DFT results

the surface step Ru(CH₂CHCHCH₂)* + O* → Ru(CH₂CHCCH₂)* + OH* on the (101̄5) face of ruthenium was studied in rev-vdW-DF2 (remark: this method puts whole depositions too far uphill), where its reaction energy (each species adsorbed separately) equals 0.53 eV. the surface reaction SiH₂Br₂_ads → SiH₂Br_ads + Br_ads on single-crystal Mo(110) was studied in rev-vdW-DF2 (remark: not checked against measurements), where its reaction energy (each species adsorbed separately) equals -1.12 eV. The reaction O-H* + O-Zr(NEtMe)3* → (O)2Zr(NEtMe)2* + HNEtMe (later ligand exchange; following O-H* + Zr(NEtMe)4 → O-Zr(NEtMe)3* + HNEtMe; the grafted Zr is bonded to one O of the surface) on amorphous SiO₂ surface with an OH density of 4.1 nm⁻² (1.45 nm² surface cell) was studied in ωB97M-V//r2SCAN+rVV10 (remark: not checked against measurements; may be largely strain; one patch of a glass that a learned potential made), where its reaction energy (to the separated products) equals -0.07 eV, its reaction energy (to the adsorbed products, before desorption) equals -0.85 eV and its desorption energy of the gaseous product equals 0.78 eV.